Computed values

The (010) surface of ordered Zr0.5Ti0.5Ge (Amm2) (5.8 Å thick) was studied in GGA-PBE, where its mean distance to the closest neighbouring atom equals 2.693 Å, its vertical distance between the film's topmost and bottommost nuclei equals 4.219 Å and its shortest interatomic distance equals 2.617 Å.
The (10-10) surface of wurtzite aluminium nitride (P6_3mc) (10.8 Å thick) was studied in GGA-PBE, where its mean distance to the closest neighbouring atom equals 1.850 Å, its vertical distance between the film's topmost and bottommost nuclei equals 8.945 Å and its shortest interatomic distance equals 1.775 Å.
The (100) surface of Ti2CoNiSi2 (Pmn21) (5.5 Å film) was studied in GGA-PBE, where its mean distance to the closest neighbouring atom equals 2.376 Å, its vertical distance between the film's topmost and bottommost nuclei equals 4.011 Å and its shortest interatomic distance equals 2.284 Å.
The (001) surface of MoGeSi (Cmcm) (11.6 Å film) was studied in GGA-PBE, where its mean distance to the closest neighbouring atom equals 2.582 Å, its vertical distance between the film's topmost and bottommost nuclei equals 9.646 Å and its shortest interatomic distance equals 2.547 Å.
The (010) surface of ordered Ta0.5Nb0.5As0.5P0.5 (Imm2) (6.9 Å thick) was studied in GGA-PBE, where its mean distance to the closest neighbouring atom equals 2.520 Å, its vertical distance between the film's topmost and bottommost nuclei equals 5.631 Å and its shortest interatomic distance equals 2.486 Å.
Within GGA-PBEsol, the (010) surface of ordered MnP0.5As0.5 (Pmc2_1) (11.8 Å thick) is found to have a mean distance to the closest neighbouring atom of 2.269 Å, a vertical distance between the film's topmost and bottommost nuclei of 10.63 Å and a shortest interatomic distance of 2.181 Å.
Within GGA-PBE, the (010) surface of PtPdGeSi (Pmc2_1) (6.2 Å thick) is found to have a mean distance to the closest neighbouring atom of 2.396 Å, a vertical distance between the film's topmost and bottommost nuclei of 4.793 Å and a shortest interatomic distance of 2.327 Å.
Within GGA-PBE, the (100) surface of HgCd2SeTe2 (I-4m2) (9.2 Å thick) is found to have a mean distance to the closest neighbouring atom of 2.736 Å, a vertical distance between the film's topmost and bottommost nuclei of 7.479 Å and a shortest interatomic distance of 2.622 Å.
The (100) surface of WGeSi (I4mm) (6.6 Å thick) was studied in GGA-PBE, where its mean distance to the closest neighbouring atom equals 2.594 Å, its vertical distance between the film's topmost and bottommost nuclei equals 5.217 Å and its shortest interatomic distance equals 2.539 Å.
A 2D sheet of lead tin sulfide (PbSnS2) (Amm2) (2L) was studied in r2SCAN+rVV10, where its mean distance to the closest neighbouring atom equals 2.611 Å, its thickness t measured between outermost atomic centres equals 8.732 Å and its mean spacing of neighbouring layers equals 5.849 Å.
The (010) surface of Ga2AlAs3 (Imm2) (6.1 Å film) was studied in GGA-PBE, where its mean distance to the closest neighbouring atom equals 2.482 Å, its vertical distance between the film's topmost and bottommost nuclei equals 4.515 Å and its shortest interatomic distance equals 2.469 Å.
The (11-20) surface of hexagonal WO3 (P6/mmm) (4.9 Å film) was studied in GGA-PBEsol, where its mean distance to the closest neighbouring atom equals 1.811 Å, its vertical distance between the film's topmost and bottommost nuclei equals 5.033 Å and its shortest interatomic distance equals 1.729 Å.
Within GGA-PBEsol, the (001) surface of orthorhombic antiperovskite Ca3NAs (10.0 Å thick) is found to have a mean distance to the closest neighbouring atom of 2.452 Å, a vertical distance between the film's topmost and bottommost nuclei of 8.935 Å and a shortest interatomic distance of 2.207 Å.
The (110) surface of chalcopyrite copper gallium ditelluride (4.2 Å thick) was studied in GGA-PBEsol, where its mean distance to the closest neighbouring atom equals 2.525 Å, its vertical distance between the film's topmost and bottommost nuclei equals 2.871 Å and its shortest interatomic distance equals 2.492 Å.
The (100) surface of ordered VSe0.5S0.5 (Pmmn) (4.8 Å thick) was studied in GGA-PBEsol, where its mean distance to the closest neighbouring atom equals 2.281 Å, its vertical distance between the film's topmost and bottommost nuclei equals 3.688 Å and its shortest interatomic distance equals 2.171 Å.
A 2D sheet of TaWS2Se2 (Cm) (2L) was studied in PBE+D3(BJ), where its mean distance to the closest neighbouring atom equals 2.472 Å, its thickness t measured between outermost atomic centres equals 9.540 Å and its mean spacing of neighbouring layers equals 6.243 Å.
The (001) surface of β-cobalt metal (8.7 Å thick) was studied in GGA-PBEsol, where its mean distance to the closest neighbouring atom equals 2.418 Å, its vertical distance between the film's topmost and bottommost nuclei equals 6.839 Å and its shortest interatomic distance equals 2.410 Å.
Within GGA-PBE, the (111) surface of L12 LaSn3 (Pm-3m) (11.1 Å film) is found to have a mean distance to the closest neighbouring atom of 3.270 Å, a vertical distance between the film's topmost and bottommost nuclei of 8.337 Å and a shortest interatomic distance of 3.259 Å.
The (010) surface of AuCuIn2O4 (C2/m) (6.6 Å film) was studied in GGA-PBEsol, where its mean distance to the closest neighbouring atom equals 1.972 Å, its vertical distance between the film's topmost and bottommost nuclei equals 5.149 Å and its shortest interatomic distance equals 1.852 Å.
Within GGA-PBE, the (10-10) surface of magnesium cadmium oxide (Mg2CdO3) (P-3m1) (5.4 Å thick) is found to have a mean distance to the closest neighbouring atom of 1.966 Å, a vertical distance between the film's topmost and bottommost nuclei of 4.002 Å and a shortest interatomic distance of 1.882 Å.
Within DFT-LDA, the (001) surface of tungsten molybdenum silicide (W2MoSi6) (C222) (13.1 Å thick) is found to have a mean distance to the closest neighbouring atom of 2.494 Å, a vertical distance between the film's topmost and bottommost nuclei of 11.05 Å and a shortest interatomic distance of 2.423 Å.
Within GGA-PBE, the (11-20) surface of NiAs-type chromium monoantimonide (P6_3/mmc) (4.0 Å thick) is found to have a mean distance to the closest neighbouring atom of 2.703 Å, a vertical distance between the film's topmost and bottommost nuclei of 2.926 Å and a shortest interatomic distance of 2.703 Å.
Within GGA-PBE, the (110) surface of rock-salt BaSe (Fm-3m) (4.7 Å film) is found to have a mean distance to the closest neighbouring atom of 3.092 Å, a vertical distance between the film's topmost and bottommost nuclei of 2.094 Å and a shortest interatomic distance of 3.092 Å.
The (0001) surface of β-trisilicon tetranitride (5.9 Å thick) was studied in GGA-PBE, where its mean distance to the closest neighbouring atom equals 1.669 Å, its vertical distance between the film's topmost and bottommost nuclei equals 4.854 Å and its shortest interatomic distance equals 1.616 Å.